Calculated properties

monoclinic HfO2 (P2_1/c, no. 14), interstitial H atom adjacent to substitutional Ti on the Hf site, charge 0, spin 1/2, about C1 symmetry, nucleus: Hf with 7 O at 2.04 to 2.24 Å, 3.51 Å from the atom with the most spin by PBEsol on HSE06 geometries (remark: hardly checked against measurements for such a metal; the isotropic part lacks core polarization) -> A_iso(¹⁷⁷Hf) 6.01 MHz, ¹⁷⁷Hf anisotropic hyperfine parameter b (A∥ = a + 2b) 0.14 MHz